C1 Ta1 (Fm3̄m), solute Sb atoms, rich limits from the elemental reference phases or the onset of spontaneous vacancy formation, neglecting secondary compound phases / RPBE on r²SCAN geometries (remark: the same calculation in r2SCAN missed its lab check) / Ta-rich equilibrium activation enthalpy of diffusion via V_Ta, with its most stable site as the zero of energy: 7.36 eV / activation energy for Ta-vacancy-mediated diffusion at equilibrium under C-rich conditions, referenced to the most stable site: 6.95 eV
Ta2N (P-31m), dissolved Sc, rich limits set by the pure elements or spontaneous vacancies, ignoring other compounds / RPBE on r²SCAN geometries (remark: the same calculation in r2SCAN missed its lab check) / Ta-rich equilibrium activation enthalpy of diffusion via V_Ta, with its most stable site as the zero of energy: 5.79 eV / activation energy for Ta-vacancy-mediated diffusion at equilibrium under N-rich conditions, referenced to the most stable site: 4.62 eV
N1 Ta1 (P6̄2m), solute K atoms, rich limits from the elemental reference phases or the onset of spontaneous vacancy formation, neglecting secondary compound phases / RPBE on r²SCAN geometries (remark: the same calculation in r2SCAN missed its lab check; may not be converged with the cell's size; this route is in doubt) / Ta-rich equilibrium activation enthalpy of diffusion via V_Ta, with its most stable site as the zero of energy: 6.11 eV / activation energy for Ta-vacancy-mediated diffusion at equilibrium under N-rich conditions, referenced to the most stable site: 4.14 eV